{"compound": "iron selenide", "space_group": "P2/c", "method": "r2SCAN+rVV10", "maximum local magnetic moment [μ_B]": 3.18, "magnetisation μ0M [T]": 0.00, "absolute value of the spin polarization at EF [%]": 0.00, "energy by which FM order is favored over the best competing order [meV per magnetic atom]": -165.2}